Simulation summary

DFT-HSE06 run on monoclinic RaS₂ (C2/c) (remark: without LO-TO splitting) finished: highest Γ-point phonon frequency = 492 1/cm
SevenNet-l3i5 (machine-learned potential) run on Zr2Ni2Sn (Cmmm), +1.5% biaxial strain in the (010) plane, other dimensions held (remark: without LO-TO splitting) finished: highest Γ-point phonon frequency = 222 1/cm
DFT-PBEsol run on tetragonal AgLaSi (I4₁md), biaxially strained by +1.2% in the (001) plane (remark: without LO-TO splitting) finished: highest Γ-point phonon frequency = 298 1/cm
SevenNet-0 (machine-learned potential) run on tetragonal Ca₆Cd₃In₂Mg (I4mm), same cell size and shape as Ca₆MgCd₃Al₂ (remark: without LO-TO splitting) finished: highest Γ-point phonon frequency = 169 1/cm
DFT-r2SCAN run on rhombohedral AsCl₆K₂Tl (R3), +1.6% (11-20) biaxial strain, out-of-plane dimension fixed (remark: without LO-TO splitting) finished: highest Γ-point phonon frequency = 251 1/cm
MACE-MPA-0 (machine-learned potential) run on SrTa2Si2C (P4/mmm) (remark: without LO-TO splitting) finished: highest Γ-point phonon frequency = 393 1/cm
DFT-r2SCAN run on orthorhombic Al₂GaN₄Sc (Pmm2), +2% (001) biaxial strain, out-of-plane dimension fixed (remark: without LO-TO splitting) finished: highest Γ-point phonon frequency = 693 1/cm
DFT-PBEsol run on monoclinic As₄Ca₃Ga₂ (C2/c) (remark: without LO-TO splitting) finished: highest Γ-point phonon frequency = 263 1/cm
DFT-PBEsol run on trigonal yttrium sulfide (Y₂S₃) (P-3m1) (remark: without LO-TO splitting) finished: highest Γ-point phonon frequency = 309 1/cm
DFT-PBEsol run on monoclinic GePd₄Si₃ (Pm) (remark: without LO-TO splitting) finished: highest Γ-point phonon frequency = 370 1/cm
HISS run on hexagonal AgAuZn₂Zr₂ (P-6m2), under an applied pressure of 2.5 GPa (remark: without LO-TO splitting) finished: highest Γ-point phonon frequency = 249 1/cm
MACE-MPA-0 (machine-learned potential) run on trigonal Cd₃SSe₂ (P3m1) (remark: without LO-TO splitting) finished: highest Γ-point phonon frequency = 262 1/cm